Calculated properties

| Formula | Symmetry | Case | Functional | Remark | Principal value of A(⁶⁹Ga) closest to zero [MHz] | ⁶⁹Ga A-tensor eigenvalue of intermediate magnitude [MHz] | ⁶⁹Ga principal hyperfine coupling constant (largest in magnitude) [MHz] |
|---|---|---|---|---|---|---|---|
| wurtzite gallium nitride | P63mc, no. 186 | interstitial Ru atom (Ru_i), charge +1, spin 1/2, about Cs symmetry, nucleus: Ga with 4 N at 1.84 to 2.14 Å and 1 Ru at 2.28 Å, 2.28 Å from the atom with the most spin, mean of 2 alike | HSE06 hybrid DFT | this charge is never the stable one; the isotropic part lacks core polarization | -18.7 | -25.7 | -30.7 |